First-principles data

We ran r²SCAN+rVV10 on Fr2TaAt6 in I4/mmm, No. 139 and found that its Ta–At nearest-neighbor distance is 2.87 Å and its Fr–At nearest-neighbor distance is 4.15 Å.

When CdTeF6 in R-3, No. 148 is calculated with r2SCAN, the Te–F nearest-neighbor distance is 2.08 Å and the Cd–F nearest-neighbor distance is 2.23 Å.

We ran r2SCAN on GaAl in P-1, No. 2 and found that its Ga–Al nearest-neighbor distance is 2.80 Å.

We ran r²SCAN+rVV10 on C13H16N4OS in P-1, No. 2 and found that its C–S nearest-neighbor distance is 1.68 Å.

We ran r2SCAN on K2NaCo(CN)6 in P21/c, No. 14 and found that its C–N nearest-neighbor distance is 1.16 Å, its Co–C nearest-neighbor distance is 1.87 Å, its Na–N nearest-neighbor distance is 2.48 Å and its K–N nearest-neighbor distance is 2.85 Å.

When Hf4CuC3 in P63/mmc, No. 194 is calculated with r2SCAN, the Hf–C nearest-neighbor distance is 2.25 Å and the Hf–Cu nearest-neighbor distance is 2.77 Å.

We ran r²SCAN+rVV10 on Y2MoTe3O12 in Pnma and found that its Mo–O nearest-neighbor distance is 1.72 Å, its Te–O nearest-neighbor distance is 1.84 Å and its Y–O nearest-neighbor distance is 2.22 Å.

When Pb4SnPoS4 in R3m, No. 160 is calculated with r²SCAN+rVV10, the Sn–S nearest-neighbor distance is 2.92 Å, the Pb–S nearest-neighbor distance is 2.96 Å and the Sn–Po nearest-neighbor distance is 3.18 Å.

We ran r²SCAN+rVV10 on K3Ba2PaSe6 in C2/m, No. 12 and found that its Pa–Se nearest-neighbor distance is 2.80 Å, its Ba–Se nearest-neighbor distance is 3.23 Å and its K–Se nearest-neighbor distance is 3.25 Å.

When LaIr in Pnma, No. 62 is calculated with r2SCAN, the distance between nearest iridium atoms is 2.82 Å and the La–Ir nearest-neighbor distance is 2.97 Å.

We ran r2SCAN on Zn4GaAl in Pmmm and found that its Zn–Al nearest-neighbor distance is 2.69 Å, its distance between nearest zinc atoms is 2.69 Å and its Zn–Ga nearest-neighbor distance is 2.71 Å.

We ran r2SCAN on Zr3Sb in I-4 and found that its Zr–Sb nearest-neighbor distance is 2.90 Å.

When K2TlCrCl6 in P21/c, No. 14 is calculated with r²SCAN+U+rVV10, the Cr–Cl nearest-neighbor distance is 2.36 Å, the Tl–Cl nearest-neighbor distance is 3.05 Å and the K–Cl nearest-neighbor distance is 3.08 Å.

When Cu2NiMn3(PO4)6 in P1, No. 1 is calculated with r²SCAN+U, the P–O nearest-neighbor distance is 1.48 Å, the Mn–O nearest-neighbor distance is 1.82 Å, the Ni–O nearest-neighbor distance is 1.96 Å and the Cu–O nearest-neighbor distance is 1.98 Å.

We ran r2SCAN on ZrTi2Pt9 in P4/mmm, No. 123 and found that its distance between nearest platinum atoms is 2.77 Å, its Ti–Pt nearest-neighbor distance is 2.77 Å and its Zr–Pt nearest-neighbor distance is 2.80 Å.

When Ba2SrCaPt in P4/mmm, No. 123 is calculated with r2SCAN, the Ca–Pt nearest-neighbor distance is 2.91 Å, the Ba–Pt nearest-neighbor distance is 3.14 Å and the Ba–Sr nearest-neighbor distance is 4.29 Å.